DFT results

Crystal & Symmetry & measured & Functional & Result \\
\hline
CaLi2S4Si & I-42m, No. 121 & - & r2SCAN & density 2.257 g/cm³; mean distance to the nearest neighbour 2.315 Å; lattice constant a 6.429 Å; lattice constant c 7.486 Å; mean distance from the Ca site to its 8 nearest neighbours 3.063 Å \\
Cs4H3F & I4/mmm & - & r2SCAN & density 3.747 g/cm³; mean distance to the nearest neighbour 3.072 Å; lattice constant a 6.255 Å; lattice constant c 12.54 Å; mean distance from the Cs site to its 6 nearest neighbours 3.132 Å \\
AsMgPSi & I212121, No. 24 & - & r2SCAN & density 2.984 g/cm³; mean distance to the nearest neighbour 2.357 Å; lattice constant a 5.771 Å; lattice constant b 5.848 Å; lattice constant c 10.44 Å; mean distance from P to its 2 nearest neighbours 2.260 Å \\
AgCu2Sn & P4mm, No. 99 & - & r2SCAN & density 9.030 g/cm³; mean distance to the nearest neighbour 2.627 Å; lattice constant a 3.132 Å; lattice constant c 6.631 Å; mean distance from the Cu site to its 12 nearest neighbours 2.767 Å \\
Ag2K & Imma, No. 74 & - & r2SCAN & density 5.321 g/cm³; mean distance to the nearest neighbour 3.013 Å; lattice constant a 4.887 Å; lattice constant b 8.158 Å; lattice constant c 7.979 Å; mean distance from the Ag site to its 4 nearest neighbours 2.837 Å \\
In3P2 & R-3m, No. 166 & - & r2SCAN & density 6.020 g/cm³; mean distance to the nearest neighbour 2.712 Å; lattice constant a 3.923 Å; lattice constant c 25.24 Å; mean distance from the P site to its 6 nearest neighbours 2.737 Å \\
FIOSn2 & Cmme, No. 67 & - & r2SCAN & density 5.926 g/cm³; mean distance to the nearest neighbour 2.540 Å; lattice constant a 5.770 Å; lattice constant b 13.35 Å; lattice constant c 5.809 Å; mean distance from I to its 6 nearest neighbours 3.521 Å \\
Cu2Y2Zn & Immm, No. 71 & - & r2SCAN & density 6.290 g/cm³; mean distance to the nearest neighbour 2.674 Å; lattice constant a 4.259 Å; lattice constant b 5.529 Å; lattice constant c 8.303 Å; mean distance from the Cu site to its 10 nearest neighbours 2.851 Å \\
AuS2 & Pa-3, No. 205 & - & r2SCAN & density 7.361 g/cm³; mean distance to the nearest neighbour 2.213 Å; lattice constant a 6.176 Å; mean distance from the Au site to its 6 nearest neighbours 2.640 Å \\
PtB & P4/nmm & PtB (P63/mmc): density 17.253 g/cm³ (X-ray) & r2SCAN & density 14.74 g/cm³; mean distance to the nearest neighbour 2.125 Å; lattice constant a 3.010 Å; lattice constant c 5.119 Å; mean distance from the Pt site to its 4 nearest neighbours 2.125 Å \\
Cd2Pb3S3Se2 & Imm2 & - & r2SCAN & density 5.582 g/cm³; mean distance to the nearest neighbour 2.703 Å; lattice constant a 4.346 Å; lattice constant b 4.595 Å; lattice constant c 32.79 Å; mean distance from the Pb site to its 4 nearest neighbours 2.879 Å \\
CoIr3Pt8 & C2/m & - & PBEsol & density 21.00 g/cm³; mean distance to the nearest neighbour 2.702 Å; lattice constant a 9.074 Å; lattice constant b 8.220 Å; lattice constant c 4.730 Å; β of the conventional cell 100.2 ° \\
Ba3SrCaO5 & Cm & - & r2SCAN & density 5.425 g/cm³; lattice constant a 11.82 Å; lattice constant b 5.352 Å; lattice constant c 8.387 Å; β of the conventional cell 134.4 °; mean distance from Sr to its 6 nearest neighbours 2.631 Å \\
BrClSr & R-3m, No. 166 & - & HSE06 & density 3.575 g/cm³; mean distance to the nearest neighbour 3.031 Å; lattice constant a 5.073 Å; lattice constant c 25.38 Å; mean distance from the Sr site to its 8 nearest neighbours 3.129 Å \\
GaPdY2 & Amm2, No. 38 & - & r2SCAN & density 6.363 g/cm³; mean distance to the nearest neighbour 2.894 Å; lattice constant a 4.457 Å; lattice constant b 3.772 Å; lattice constant c 10.99 Å; mean distance from the Ga site to its 9 nearest neighbours 2.973 Å \\
Hf2PtPd & Amm2 & - & r2SCAN & density 14.72 g/cm³; mean distance to the nearest neighbour 2.757 Å; lattice constant a 4.301 Å; lattice constant b 3.349 Å; lattice constant c 10.31 Å; mean distance from the Hf site to its 7 nearest neighbours 2.815 Å \\
full-Heusler MnRh2Ti & - & - & r2SCAN & density 8.941 g/cm³; mean distance to the nearest neighbour 2.650 Å; lattice constant a 6.120 Å; mean distance from the Ti site to its 8 nearest neighbours 2.650 Å \\
In4GaAsP4 & Imm2 & - & r2SCAN & density 4.814 g/cm³; mean distance to the nearest neighbour 2.518 Å; lattice constant a 4.134 Å; lattice constant b 4.135 Å; lattice constant c 29.38 Å; mean distance from the P site to its 4 nearest neighbours 2.520 Å \\
Ru2Ni & I4/mmm & - & r2SCAN & density 11.42 g/cm³; mean distance to the nearest neighbour 2.600 Å; lattice constant a 2.643 Å; lattice constant c 10.85 Å; mean distance from the Ni site to its 12 nearest neighbours 2.616 Å \\
gallium arsenide & I4mm, No. 107 & GaAs (zincblende, F-43m): density 5.32 g/cm³ (300 K) & r2SCAN & density 5.928 g/cm³; mean distance to the nearest neighbour 2.475 Å; lattice constant a 3.571 Å; lattice constant c 6.356 Å; mean distance from the Ga site to its 5 nearest neighbours 2.592 Å \\
H6NiPt & R-3, No. 148 & - & r2SCAN & density 7.198 g/cm³; mean distance to the nearest neighbour 1.608 Å; lattice constant a 4.338 Å; lattice constant c 11.04 Å; mean distance from the Ni site to its 6 nearest neighbours 1.599 Å \\
HfMg2Y3 & P4/mmm, No. 123 & - & r2SCAN & density 4.960 g/cm³; mean distance to the nearest neighbour 3.333 Å; lattice constant a 3.457 Å; lattice constant c 13.83 Å; mean distance from the Hf site to its 12 nearest neighbours 3.366 Å \\
boron subarsenide & R-3m, No. 166 & density 3.59 g/cm³ (boron carbide type, rhombohedral, 300 K, pycnometric), a = 6.142, c = 11.892 Å (rhombohedral, hexagonal axes) & r2SCAN & density 3.590 g/cm³; mean distance to the nearest neighbour 1.786 Å; lattice constant a 6.136 Å; lattice constant c 11.90 Å; mean distance from As to its 3 nearest neighbours 1.998 Å \\
Cu2HgTiSe4 & I-42m & - & r2SCAN & density 6.138 g/cm³; mean distance to the nearest neighbour 2.449 Å; lattice constant a 5.760 Å; lattice constant c 11.28 Å; mean distance from the Ti site to its 4 nearest neighbours 2.420 Å \\